DFT results

Task: estimate the GGA-PBEsol result for Ti diffusion along the coincidence interface of Ru(0001) with Ti-terminated TiN(111) (matched at 16:13 surface cells, rotated by 13.9°, TiN strained by 0.3% and 0.3%) (remark: the same calculation in r2SCAN missed its lab check; an idealized interface).
Answer: migration barrier of the pair of substitutional Ti and a vacancy on Ru sites (along [2-1-10]) 2.57 eV and migration barrier of the pair of substitutional Ti and a vacancy on Ru sites (along [01-10]) 2.57 eV